{"formula": "monoclinic V7Mo2", "sg": "C2/m", "case": "(100) biaxial strain, ε = +2.25%", "xc": "DFT-PBEsol", "electronic density of states near the Fermi level (within about 0.2 eV) [states/eV per atom]": 1.329, "elastic strain energy [meV per atom]": 13.47, "average in-plane normal stress (+ tensile, − compressive) [GPa]": 7.032}
{"formula": "rhombohedral W2CoAl3", "sg": "R-3m", "case": "(0001) biaxial strain, ε = -3%", "xc": "LDA (VWN)", "electronic density of states near the Fermi level (within about 0.2 eV) [states/eV per atom]": 0.302}
{"formula": "monoclinic BaSrMgGa2Sb4", "sg": "Cm", "case": "fixed BaSrMgGa2As4 cell", "xc": "mBEEF", "electronic density of states near the Fermi level (within about 0.2 eV) [states/eV per atom]": 0.330}
{"formula": "hexagonal BaSb", "sg": "P6_3/mmc", "xc": "DFT-HSE06", "electronic density of states near the Fermi level (within about 0.2 eV) [states/eV per atom]": 0.951, "mean Fermi velocity ⟨vF⟩ [10⁵ m/s]": 4.376}
{"formula": "hexagonal diplatinum silicide (Pt2Si)", "sg": "P6_3/mmc", "xc": "WC", "electronic density of states near the Fermi level (within about 0.2 eV) [states/eV per atom]": 0.393}
{"formula": "hexagonal TiMoInC", "sg": "P6_3mc", "xc": "mTASK", "electronic density of states near the Fermi level (within about 0.2 eV) [states/eV per atom]": 0.358}
{"formula": "beta-molybdenum digermanide", "xc": "N12-SX", "electronic density of states near the Fermi level (within about 0.2 eV) [states/eV per atom]": 0.073}
{"formula": "RuCuAl3", "sg": "I4mm", "case": "+6.75% shear strain between [110] and [001]", "xc": "DFT-HSE06", "electronic density of states near the Fermi level (within about 0.2 eV) [states/eV per atom]": 0.171}